* BaRh₂Zn₃ (space group P6/mmm, no. 191): optB88-vdW (remark: doubtful: it includes the strain energy of another functional's geometry) formation energy -0.44 eV per atom
* TaCdI₄ (space group C2/m, no. 12): HSE06+D3(BJ) calculated band gap 0.00 eV
* LaY₂TiO (space group P4/mmm, no. 123): PBEsol+SOC density of states within about 0.2 eV of the Fermi level 1.276 states/eV per atom
* Rb₂CsKAg₄Te₄ (space group C2/m, no. 12): DFT-HSE06 formation energy -0.77 eV per atom
* Ni2Ge (space group P63/mmc), +1% biaxial strain in the (11-20) plane: DFT-PBEsol volume 11.5 Å³ per atom
* ScAl4Sb4P (space group I-4): HISS (remark: doubtful: it includes the strain energy of another functional's geometry) energy of mixing from ScAl4P5 and ScAl4Sb5 in the I-4 structure 39.57 meV/atom
* Cd2Al2O5 (space group Ima2): DD-r2SCANH calculated band gap 3.71 eV
* roquesite (copper indium sulfide), +3% biaxial strain parallel to (001): PET-MAD-S 1.6 (machine-learned potential) energy relative to the unstrained cell 6.355 meV/atom, mean in-plane stress, positive in tension 1.571 GPa
* AuAg₂In (space group F222, no. 22): DFT-PBEsol lattice constant a 5.829 Å, lattice constant b 5.846 Å, lattice constant c 8.340 Å, density 12.33 g/cm³, mean distance to the nearest neighbour 2.914 Å, mean distance from Ag to its 12 nearest neighbours 2.929 Å
* MgVRu₂ (space group P4/mmm, no. 123): optB88-vdW density of states within about 0.2 eV of the Fermi level 0.632 states/eV per atom, mean Fermi velocity 3.996 10⁵ m/s
* BaSrSe2O6 (space group R-3): r2SCAN+D4 electron effective mass 2.20 electron masses
* TiAs (titanium arsenide) (space group P-6m2, no. 187), -3% biaxial strain parallel to (0001): DFT-PBEsol volume 16.4 Å³ per atom
* LuPO4 (space group P4/nbm): DFT-HSE06 calculated smallest direct gap 6.758 eV; vs expt.: LuPO4 (I41/amd): band gap = 8.3 eV
* MoV₄ (space group I4/m, no. 87): MACE-MPA-0 (machine-learned potential) formation energy -0.06 eV per atom
* SnGe₃S₂Se₂ (space group R3m, no. 160): DFT-PBEsol (remark: without LO-TO splitting) highest zone-center phonon 249 cm⁻¹
* Ag₂Al (space group Cmcm, no. 63): SOGGA density of states within about 0.4 eV of the Fermi level 0.267 states/eV per atom
* Y₆Hg₂AlIn₃ (space group I4mm, no. 107): DFT-HSE06 calculated band gap 0.00 eV
* HfW2SiC4 (space group P3m1): vdW-DF3-opt1 density of states within about 0.2 eV of the Fermi level 0.231 states/eV per atom
* Nb₂W₂VC₅ (space group P3m1, no. 156): DFT-PBEsol bulk modulus 331 GPa
* WZrGe2 (space group P-6m2): DFT-PBEsol (remark: doubtful) density of states within about 0.2 eV of the Fermi level 0.508 states/eV per atom
* Ag₂WS₄ (silver tungsten sulfide) (space group I-42m, no. 121), +2% uniaxial strain parallel to [100]: r2SCAN+rVV10 volume 24.1 Å³ per atom
* Au₂SnSTe₂ (space group P3m1, no. 156), with the lattice vectors of In₂SnSTe₂: DFT-PBEsol (remark: doubtful: a control may not isolate what it is meant to, or may not be quite as described; without LO-TO splitting) highest zone-center phonon 157 cm⁻¹
* CsVOBr₃Cl (space group P1, no. 1): r2SCAN+D3(BJ)-ATM (remark: doubtful: it includes the strain energy of another functional's geometry) formation energy -1.74 eV per atom
* InAl3P4 (space group Amm2): DFT-HSE06 calculated band gap 2.08 eV